{"compound": "Pb2CdSeTe2", "space_group": "I4mm", "system": "+3% biaxial strain in the (001) plane", "method": "GGA-PBE", "energy relative to the unstrained structure [meV per atom]": 15.03, "average in-plane stress (tensile positive) [GPa]": 2.401}
{"compound": "Li2Ag3In3 intermetallic", "space_group": "#8", "system": "biaxially strained by +1.5% in the (001) plane", "method": "GGA-PBE", "energy relative to the unstrained structure [meV per atom]": 1.949, "average in-plane stress (tensile positive) [GPa]": 1.196}
{"compound": "Bi5SbSe4Te5", "space_group": "#8", "system": "biaxially strained by +2.4% in the (001) plane", "method": "GFN1-xTB (tight binding)", "energy relative to the unstrained structure [meV per atom]": 5.985, "average in-plane stress (tensile positive) [GPa]": 1.393}
{"compound": "TaNbCo3Ga intermetallic", "space_group": "#187", "system": "ε_[0001] = -1.6%, uniaxial", "method": "PET-OMat-S (machine-learned potential)", "energy relative to the unstrained structure [meV per atom]": 2.627, "uniaxial normal stress (compression negative) [GPa]": -4.045}
{"compound": "R8 Ge", "system": "+2.4% equibiaxial strain in (0001), other strain components zero", "method": "MACE-MPA-0 (machine-learned potential)", "energy relative to the unstrained structure [meV per atom]": 11.30, "average in-plane stress (tensile positive) [GPa]": 3.269}
{"compound": "chalcopyrite CuAlS2", "system": "ε_[100] = -1%, uniaxial", "method": "SevenNet-l3i5 (machine-learned potential)", "energy relative to the unstrained structure [meV per atom]": 0.312, "uniaxial normal stress (compression negative) [GPa]": -0.529}
{"compound": "paraelectric CsH2PO4", "system": "+1.12% shear, axes [001] and [010]", "method": "SevenNet-0 (machine-learned potential)", "energy relative to the unstrained structure [meV per atom]": -1.407, "shearing stress [GPa]": -0.158}
{"compound": "Th2N2BrCl", "space_group": "P21/m", "system": "-1.5% biaxial strain in the (001) plane", "method": "MACE-MPA-0 (machine-learned potential)", "energy relative to the unstrained structure [meV per atom]": 4.147, "average in-plane stress (tensile positive) [GPa]": -2.156}